## W substituting for Rh at the Σ3 (112)[11̄0] symmetric tilt grain boundary in RhAl with the CsCl structure, solute concentration at the boundary of 1 atom/0.87 nm²
DFT (PBEsol) results
remark: not checked against measurements
energy change on moving the solute from a substitutional site in bulk RhAl to the most stable segregation site: -0.52 eV

## product complex of the gas-phase protolysis Mo(CH2CHCH2)Cp(CO)2 + HI → MoCpI(CO)2 + CH3CHCH2, spin-zero state
ωB97X-D3(BJ) results
ΔS(298 K, 1 bar) relative to separated reactants: -145.3 J/(mol K)
Hirshfeld charge of the first reactant fragment: 0.23 e

## tricarbonyl(1,3-cyclohexadiene)ruthenium adsorbed on amorphous HfO2 with 6.7 OH per nm², coverage 0.84 per nm², intact
r2SCAN+rVV10 results
remark: not checked against measurements; one small patch, and a learned potential made the glass
Ead (negative values indicate attraction to the surface): -1.05 eV

## InGaZnO₄ (amorphous), O atom (bonded to 2 In, 1 Ga and 1 Zn; 2.76 Å from the defect) at an O vacancy holding two H (charge 0; as two H on metals; the missing O was bonded to 2 Ga and 1 Zn; nearest metals Ga at 1.9 Å, Zn at 2.1 Å, Ga at 2.5 Å, Ga at 3.1 Å and Zn at 3.4 Å)
LAK on r2SCAN geometries results
remark: such values missed their lab check; a learned potential made the glass
¹⁷O quadrupolar coupling constant C_Q: 1.92 MHz

## the reaction 2 CoCp(CO)2(g) + 5 Al(CH3)3(g) + 15/2 H2(g) → Co2Al5(s) + 2 CH3CHCH2(g) + 2 C2H4(g) + 4 CO(g) + 10 CH3(g) + 5 CH4(g)
ωB97M(2) with measured sublimation enthalpies and rev-vdW-DF2's formation energy of the solid results
remark: the same calculation in ωB97M-V missed its lab check
heat of reaction at 298 K (ΔH): 16.11 eV

## amorphous Si₃N₄ with surface densities of 4.3 NH₂ and 4.3 NH per nm², reaction N-H* + B2H6 → N-B2H5* + H2, cell footprint 1.16 nm²
rev-vdW-DF2//r2SCAN+rVV10 results
remark: not checked against measurements; its edge-sharing tetrahedra may be unusually reactive; one patch of a glass that a learned potential made; other bonds change too; the slab has a lower form
ΔE, separated reactants → adsorbed products: -0.84 eV
reaction energy between isolated reactants and isolated products: -0.77 eV
product desorption energy: 0.07 eV

## amorphous In-Ga-Zn oxide (In:Ga:Zn = 2:1:2), O atom (bonded to 2 In and 2 Zn; 2.79 Å from the defect) at an O vacancy (charge +2; the missing O was bonded to 1 Ga and 3 Zn; nearest metals Ga at 2.1 Å, Zn at 2.2 Å, Zn at 2.3 Å, Zn at 2.7 Å and Zn at 3.2 Å)
HSE06 on r2SCAN geometries results
remark: such values missed their lab check; a learned potential made the glass; includes a lasting rearrangement of the glass
¹⁷O quadrupolar coupling constant C_Q: -1.13 MHz

## gaseous SnHBr3⁺, doublet, cation of: tribromohydridotin
ωB97X-D3(BJ) results
net atomic charge of tin in the Hirshfeld scheme: 0.61 e
net atomic charge of hydrogen in the Hirshfeld scheme: 0.03 e
minimum Hirshfeld atomic charge q(Br): 0.04 e
most positive bromine Hirshfeld atomic charge: 0.17 e
Hirshfeld spin population on the Sn atom: 0.01
Hirshfeld spin population on the H atom: 0.00

## B-segregated Mo(110)/TiN(001) coincidence interface, one solute atom per 0.84 nm², with TiN strained -1.9% and -4.1% to fit a 12:10 surface-cell match at 26.2° rotation
RPBE results
remark: not checked against measurements; an idealized interface, with no sites tried inside the TiN
impurity segregation energy at the preferred site with respect to an interstitial position in bulk Mo (negative = exothermic): -3.69 eV

## amorphous Al2O3 with 7.2 OH per nm², reaction O-H* + MoCl5 → O-MoCl4* + HCl at a full inhibitor layer of butyl(dimethylamino)dimethylsilane (bound by SiMe2(nBu)(NMe2) + H* → SiC6H15* + C2H7N; 2.7 per nm²), less one molecule per cell,, 1.11 nm² cell
optB88-vdW//r2SCAN+rVV10 results
remark: not checked against measurements; an unconfirmed saddle; one patch of a glass that a learned potential made; the reference layer relaxed to a lower form; the slab has a lower form
apparent barrier (transition state vs. separated reactants): -0.15 eV
activation barrier from the adsorbed state: 1.13 eV
increase in TS energy caused by the inhibitor, relative to the uninhibited surface, each at its best site: 1.08 eV

## reaction Co(EtCp)2* + H* → Co(EtCp)* + EtCpH* on Al/Co-terminated CoAl(110), EtCpH: 1-ethylcyclopentadiene
harmonic transition-state theory on optB88-vdW//rev-vdW-DF2 results
remark: the same calculation in rev-vdW-DF2 missed its lab check on barriers; DFT didn't follow the whole path
log10 k_fwd (s⁻¹ per site, unit coverages) at 200 °C: 0.3
log10 k_fwd (s⁻¹ per site, unit coverages) at 300 °C: 2.6
log10 k_fwd (s⁻¹ per site, unit coverages) at 400 °C: 4.2
base-10 logarithm of the per-site reverse rate constant in s⁻¹ at 300 °C and unit coverages: -5.6

## the gas-phase dissociative ionization e⁻ + Ru(CO)4(NMe3) → Ru(CO)3(NMe3) + CO⁺ + 2 e⁻
B2GP-PLYP-D3(BJ)//ωB97X-D3(BJ) results
remark: not checked against measurements
thermochemical onset at 0 K: 15.21 eV

## Langmuir–Hinshelwood step cyclo[CCH₂CH₂CCHCH₂CH₂CH](a) + O(a) → cyclo[CCCH₂CH₂CCHCH₂CH₂](a) + OH(a) over Ir(211)
harmonic transition-state theory on rev-vdW-DF2 results
remark: this method missed its lab check on barriers; a much lower path may exist
log10 k_fwd (s⁻¹ per site, unit coverages) at 200 °C: -4.5
log10 k_fwd (s⁻¹ per site, unit coverages) at 300 °C: -1.4
log10 k_fwd (s⁻¹ per site, unit coverages) at 400 °C: 0.7
base-10 logarithm of the per-site reverse rate constant in s⁻¹ at 300 °C and unit coverages: -6.7

## amorphous In-Ga-Zn oxide (In:Ga:Zn = 4:2:3), Ga atom (bonded to 4 O; to 5 O without the defect; 2.05 Å from the defect) at an O vacancy (charge +2; the missing O was bonded to 2 In, 1 Ga and 1 Zn; nearest metals Ga at 2.0 Å, In at 2.1 Å, In at 2.5 Å, Zn at 2.6 Å and Zn at 3.2 Å)
r2SCAN meta-GGA results
remark: not checked against measurements; a learned potential made the glass; without the cell's charged background, about 0.2 eV higher per unit of positive charge; with the core hole its sign may differ
ΔEB(Ga 1s, initial state) with respect to the pristine-film Ga average: -0.22 eV
initial-state Ga 1s core-level binding energy shift relative to the same atom in the defect-free structure: -0.06 eV

## reaction of adsorbed Mo(CH₂CHCH₂) with adsorbed H to give adsorbed Mo and adsorbed CH₃CHCH₂ on the (321) surface of molybdenum
harmonic transition-state theory on rev-vdW-DF2 results
remark: this method missed its lab check on barriers; the saddle is only one stage's, and another may be higher; DFT didn't follow the whole path
log10 k_fwd (s⁻¹ per site, unit coverages) at 200 °C: 0.6
log10 k_fwd (s⁻¹ per site, unit coverages) at 300 °C: 2.9
log10 k_fwd (s⁻¹ per site, unit coverages) at 400 °C: 4.5
base-10 logarithm of the per-site reverse rate constant in s⁻¹ at 300 °C and unit coverages: 10.1

## adsorbate-free Rh(111) surface, ordered monolayer of the thiol C8H18S (R-SH → RS* + ½ H2, R = octyl), packing density 4.02 molecules/nm², 1 per supercell
optB88-vdW on rev-vdW-DF2 geometries results
remark: not checked against measurements
energy of reaction per attached molecule starting from the unfunctionalised substrate and the gas (negative if downhill): -2.83 eV

## initially bare Si(100), with buckled dimers (p(2×2)), then modified (added Cl: 5.1 per nm²), recoil ejection of SiCl from the surface, kick along the outward normal to the group SiCl as a whole, which has 3 Si-Si bonds to the surface and whose Si lies 1.94 Å below the highest atom, 1.18 nm² cell at 0 K, one trajectory after a recoil of 9.406 eV
r2SCAN molecular dynamics results
z(9.77 fs) − z(0) for SiCl: 0.51 Å
z(20.33 fs) − z(0) for SiCl: 1.01 Å
z(34.08 fs) − z(0) for SiCl: 1.55 Å
z(48.19 fs) − z(0) for SiCl: 2.00 Å
z(69.14 fs) − z(0) for SiCl: 2.56 Å
z(91.56 fs) − z(0) for SiCl: 3.05 Å

## reaction Si2H6* → 2 SiH3* on Si-terminated tetragonal MoSi2(112) precovered with 7.3 O per nm², 1.24 nm² of surface per periodic cell
r2SCAN+rVV10//rev-vdW-DF2 results
remark: the same calculation in rev-vdW-DF2 missed its lab check on clean surfaces' barriers; the layer has a lower arrangement that the search missed; the surface itself rearranges; counts from the reactant's rearranged layer; may include a further rebuilding of the surface; any barrier to entering the layer is left out; DFT didn't follow the whole path
transition-state energy referenced to the vapour-phase reactant: -0.02 eV

## copper [#225], step along [1-10] on the (110) surface, obtained from the unreconstructed stepped (5 5 1̄) surface with single-layer steps and 8.9 Å terraces
r2SCAN+rVV10 on rescaled PBEsol geometries results
remark: rough, as it depends on the slab's thickness; such dipoles came out smaller than the few measured ones
step dipole per period along the edge (positive values lower the work function): -0.017 D

## 4H-silicon carbide, substitutional Au impurity at the Si site, at the h site of Si, total magnetic moment 2 μ_B for q = -1 and 1 μ_B for q = -2
r2SCAN meta-GGA results
remark: such barriers missed their lab check, and real ones can be far lower
Marcus electron-capture barrier, q = -1: 0.29 eV

## product complex of the gas-phase ligand exchange Rh(acac)(cod) + AlH3 → RhH(cod) + AlH2(acac), singlet; acac: acetylacetonate, cod: 1,5-cyclooctadiene
ωB97X-D3(BJ) results
Al–O distance (bond formed in the reaction): 1.87 Å
Mayer bond order (MBO) of the Al–O bond created during the reaction: 1.35

## dehydrated amorphous SiO₂ with 1.4 free OH groups per nm² and strained, exposed Si atoms, reaction Mo(CO)6 → MoC6O6* (in which the surface's Si-O bond parts), cell footprint 1.45 nm²
rev-vdW-DF2//r2SCAN+rVV10 results
remark: not checked against measurements; one patch of a glass that a learned potential made; the slab has a lower form
ΔE, separated reactants → adsorbed products: -0.07 eV

## formation of CH₃* and CH₂* from C₂H₅* on (021)-oriented C49-TiSi₂ with silicon termination (axis convention a < c < b)
harmonic transition-state theory on r2SCAN+rVV10//rev-vdW-DF2 results
remark: the same calculation in rev-vdW-DF2 missed its lab check on barriers
base-10 logarithm of the forward reaction rate constant in s⁻¹ at 200 °C: -9.1
base-10 logarithm of the forward reaction rate constant in s⁻¹ at 300 °C: -5.1
base-10 logarithm of the forward reaction rate constant in s⁻¹ at 400 °C: -2.3
base-10 logarithm of the per-site reverse rate constant in s⁻¹ at 300 °C and unit coverages: -7.1

## freestanding (110)-oriented film of rocksalt MgO (Fm-3m, 5 cation layers thick), zero adsorbate coverage
HSE06 on r2SCAN+rVV10 geometries results
remark: this method missed its lab check; the k-mesh can miss a band edge
depth of the bulk valence band maximum below the average of the two surface vacuum levels: 6.71 eV